Simulation summary

## Zn3GaAlSe6 (R3)
r2SCAN with HSE06 band edges results
Fermi-level limit for hole doping measured upward from the top of the valence band: 0.69 eV
E_C − E_F at the n-type dopability limit: 0.88 eV

## ordered Cd0.2Zn0.8Se0.8S0.2 (Imm2)
r2SCAN with HSE06 band edges results
Fermi-level limit for hole doping measured upward from the top of the valence band: -0.31 eV
E_C − E_F at the n-type dopability limit: -0.27 eV

## ordered ZnSnAs0.5P1.5 (C2)
r2SCAN with HSE06 band edges results
Fermi-level limit for hole doping measured upward from the top of the valence band: -0.06 eV
E_C − E_F at the n-type dopability limit: 0.11 eV

## orthorhombic SiP2 (Pbam)
r2SCAN+rVV10 with HSE06 band edges results
Fermi-level limit for hole doping measured upward from the top of the valence band: 0.18 eV
E_C − E_F at the n-type dopability limit: -0.66 eV